Calculated properties

crystal & symmetry & case & theory & result \\
\hline
LiYPCl & R3m & (0001) in-plane biaxial strain of +0.75% & r2SCAN+rVV10 & E$_{strained}$ − E$_{unstrained}$ 0.787 meV atom⁻¹; mean in-plane normal stress in the tension-positive convention 0.879 GPa \\
Co$_{2}$PdPtCu$_{4}$ & P4mm & (001)-plane biaxial strain: +1.5%, cell clamped out of plane & EAM (force field) & E$_{strained}$ − E$_{unstrained}$ 4.748 meV atom⁻¹; mean in-plane normal stress in the tension-positive convention 3.998 GPa \\
In3GaSbAs3 & Pm & -2.25% biaxial strain in the (001) plane & PBE & E$_{strained}$ − E$_{unstrained}$ 8.989 meV atom⁻¹; mean in-plane normal stress in the tension-positive convention -2.177 GPa \\
SiO2 & Pna21 & +1.2% uniaxial strain along [010] & PET-OMat-S (machine-learned potential) & E$_{strained}$ − E$_{unstrained}$ 0.397 meV atom⁻¹; uniaxial stress σ (positive in tension) 0.675 GPa \\
brookite (TiO$_{2}$) & - & ε = -3% along [001], all other strain components zero & Buckingham (force field) & E$_{strained}$ − E$_{unstrained}$ 10.42 meV atom⁻¹; uniaxial stress σ (positive in tension) -10.84 GPa \\
Hg$_{6}$MgSSeTe$_{6}$Zn & R3m, No. 160 & -1.5% biaxial strain parallel to (0001) & PBEsol & E$_{strained}$ − E$_{unstrained}$ 3.427 meV atom⁻¹; mean in-plane normal stress in the tension-positive convention -1.175 GPa \\
Hf2SnGeO8 & Immm & -0.8% biaxial strain in the (001) plane & MACE-MPA-0 (machine-learned potential) & E$_{strained}$ − E$_{unstrained}$ 2.529 meV atom⁻¹; mean in-plane normal stress in the tension-positive convention -4.312 GPa \\
SrCaTi$_{2}$O$_{6}$ & Cmcm & (010) in-plane biaxial strain of -2.25% & PBEsol & E$_{strained}$ − E$_{unstrained}$ 11.13 meV atom⁻¹; mean in-plane normal stress in the tension-positive convention -6.590 GPa \\